Calculated properties

Mg4ZrNbFe2Rh8 in I4/mmm by PET-OMat-S (machine-learned potential) => min. optical phonon freq. at Γ (imag. as negative) 111.7 1/cm
TiV2Cr in Fm-3m by HSE06 hybrid DFT => min. optical phonon freq. at Γ (imag. as negative) 151.3 1/cm
Ca3PtCu in P21/m, #11 by PET-OMAD-S (machine-learned potential) => min. optical phonon freq. at Γ (imag. as negative) 51.23 1/cm
Hf3SSe5 in P31m, #157 by vdW-DF2 => min. optical phonon freq. at Γ (imag. as negative) 43.56 1/cm
Zn2Cd3S3Se2 in R3m, #160 by PET-OMat-S (machine-learned potential) => min. optical phonon freq. at Γ (imag. as negative) 28.06 1/cm
BiGe6As in R3m by PET-OMat-S (machine-learned potential) => min. optical phonon freq. at Γ (imag. as negative) 16.83 1/cm
Pd3B2 in Imma, #74 by MACE-MPA-0 (machine-learned potential) => min. optical phonon freq. at Γ (imag. as negative) 40.54 1/cm
Mg3ZnSTe3 in R3m by GGA-PBEsol => min. optical phonon freq. at Γ (imag. as negative) 30.27 1/cm, threshold energy for strong absorption (10 per micrometer) 2.900 eV, spectral reflectance at 589 nm 23.43 %, refractive index n (λ = 589 nm) 2.868, imaginary part of the refractive index at 589 nm 0.148, refractive index n (λ = 193 nm) 1.681
CaPdGa2Ge in I4mm by SevenNet-0 (machine-learned potential) => min. optical phonon freq. at Γ (imag. as negative) 49.09 1/cm
BeMg2Se2Te in P3m1, #156 by r2SCAN meta-GGA => min. optical phonon freq. at Γ (imag. as negative) 46.48 1/cm
GdAu2Pb in Fm-3m, #225 by GGA-PBEsol => min. optical phonon freq. at Γ (imag. as negative) 71.62 1/cm
Sc3Zn2In in P4/mmm by GGA-PBEsol => min. optical phonon freq. at Γ (imag. as negative) 87.69 1/cm
Mg2ScTaO6 in R3 by GGA-PBEsol => min. optical phonon freq. at Γ (imag. as negative) 192.0 1/cm, direction-averaged optical dielectric constant 4.356, isotropically averaged refractive index n(λ → ∞) 2.087, optical birefringence (extraordinary minus ordinary) -0.028
Mg2Hf2Ti in I4/mmm, #139 by PET-OMat-S (machine-learned potential) => min. optical phonon freq. at Γ (imag. as negative) 72.43 1/cm
NiZn2Cu4 in R3m, #160 by SevenNet-0 (machine-learned potential) => min. optical phonon freq. at Γ (imag. as negative) 38.85 1/cm
zirconium germanate in R-3m, #166 by GGA-PBEsol => min. optical phonon freq. at Γ (imag. as negative) 107.4 1/cm